First-principles data

crystal; space group; method; calculated direct band gap [eV]; calculated Eg (with SOC) [eV]
RbAg2HfF8; C2/m, monoclinic; DFT (r2SCAN); 0.35; 0.34